Within r2SCAN meta-GGA, intermetallic Sm2Tl in Pmmn, #59 is found to have a density of states at the Fermi energy of 0.46 per eV per atom. intermetallic LaNiAl4 in Cmcm, #63 was studied in r2SCAN meta-GGA, where its density of states at the Fermi energy equals 0.33 per eV per atom. ZrPdSi (zirconium palladium silicide) in Pnma, #62 was studied in r2SCAN meta-GGA, where its density of states at the Fermi energy equals 0.073 per eV per atom. InSn2S3 (indium tin sulfide) in Immm, #71 was studied in r2SCAN meta-GGA, where its density of states at the Fermi energy equals 0.22 per eV per atom. ScFe4Sb12 (scandium iron antimonide) in Im-3, #204 was studied in r2SCAN meta-GGA, where its density of states at the Fermi energy equals 0.26 per eV per atom. dibarium silicide in P-62m, #189 was studied in r2SCAN meta-GGA, where its density of states at the Fermi energy equals 0.020 per eV per atom. CeIr3B2 in P6/mmm was studied in r2SCAN meta-GGA, where its density of states at the Fermi energy equals 0.36 per eV per atom. Within r2SCAN meta-GGA, CaNi4P3 in P4/mmm is found to have a density of states at the Fermi energy of 0.59 per eV per atom.